Calculated properties

## Fe4ZrBaP4 (C2/m, no. 12), (100) plane strained biaxially by -1.6%
GGA-PBE results
distance from Zr to its farthest first-shell neighbor: 3.297 Å
perpendicular strain ε⊥ along the (100) normal: 6.165 %

## HfN (P63/mmc, no. 194), at 15 GPa
GGA-PBE results
DOS within ~0.2 eV of EF: 0.241 states/eV per atom

## Pd4Pt2GeSi2 (Amm2, no. 38), [001] axis strained uniaxially by +1.6%
GGA-PBE results
a-axis lattice constant: 3.606 Å
unit cell dimension b: 10.95 Å
c-axis lattice parameter: 6.879 Å
density: 11.55 g/cm3
average nearest-neighbor distance: 2.465 Å
minimum first-shell coordination distance d_min of Pt: 2.383 Å

## half-Heusler TbNiSb (F-43m)
GGA-PBE results
net magnetic moment μ: 2.0 Bohr magnetons per atom